Q: What does r²SCAN give for an O atom (bonded to 1 In, 1 Ga and 2 Zn; 3.10 Å from the defect) at interstitial H (charge -1; as a hydroxyl; nearest metals Ga at 2.4 Å, Zn at 2.5 Å, In at 3.1 Å, Ga at 3.4 Å and Zn at 3.6 Å) in low-density non-crystalline InGaZnO4 (mass density 5.53 g/cm³) (remark: such values missed their lab check; a learned potential made the glass; metals trap two of the electrons, and in HSE06 such forms are almost never as stable as charge +1; includes a lasting rearrangement of the glass)?
A: The ¹⁷O C_Q is 4.12 MHz and the quadrupolar asymmetry parameter ηQ is 0.55.